Computed values

Calculations on interstitial Ar in wurtzite CdSe in P63mc (in the growth that favours it most, with chemical potentials relative to the elements of 0 eV for Ar) with r²SCAN+rVV10 with HSE06 band edges (remark: a lower state may be missing; not checked against measurements) yield a defect formation energy ΔHD,q (q = 0, EF = EV) of 1.66 eV and a defect formation enthalpy with the Fermi energy at midgap of 1.66 eV.
With RPBE//rev-vdW-DF2, we obtain for the reaction WBr5(g) + 5/2 H2(g) → W(s) + 5 HBr(g) (remark: this method missed its lab check, putting depositions too far uphill) a ΔE_rxn (electronic) of 0.76 eV, a reaction free energy at 200 °C with each gas at 1 bar of -0.36 eV, a reaction free energy at 300 °C with each gas at 1 bar of -0.58 eV and a reaction free energy at 400 °C with each gas at 1 bar of -0.79 eV.
With optB88-vdW//rev-vdW-DF2, we obtain for the reaction Al(C2H5)2(acac)* → Al(C2H5)2* + acac* on Al/Cu-terminated η2-CuAl(001) (axes b < c < a) (acac: acetylacetonate) (remark: this method puts whole depositions too far uphill) a reaction energy at infinite separation of the adsorbed species of 0.97 eV.
With DFT-r2SCAN, we obtain for an O atom (neighbours Zn at 1.97 Å (which has 4 O), In at 2.02 Å (5 O), Zn at 2.04 Å (5 O); 3.74 Å from the defect) at an O vacancy (charge 0; the missing O was bonded to 1 In and 3 Zn; nearest metals Zn at 1.9 Å, In at 2.2 Å, Zn at 2.3 Å, Zn at 2.3 Å and In at 3.3 Å) in non-crystalline In-Zn oxide of metal composition In:Zn = 2:1 (remark: such values missed their lab check; a learned potential made the glass; includes a lasting rearrangement of the glass) a ¹⁷O quadrupole coupling constant (C_Q) of 5.16 MHz and a ηQ of 0.43.